First-principles data

Calculations on a two-dimensional (2D) nanosheet of SnHf3Se8 in P-3m1 (thickness 1 layer) with r2SCAN+rVV10 yield a formation energy of -1.16 eV atom⁻¹.